{"compound": "Si dangling bond with three Si back-bonds in the near-interface region of Si(001) covered by HfSiO4", "system": "0.5 Å into the Si from interface 2, the lower (001) face of Si against HfSiO4, total charge 0, reaction: Si• + H2O → Si-OH + H", "method": "RPBE", "remark": "one path at one site in one model; the released atom ends up bonded, not free; an end point may not be fully relaxed; the path dips below its end; not checked against measurements", "energy of the final state relative to the neutral dangling bond alone and H2O in the gas [eV]": 0.18}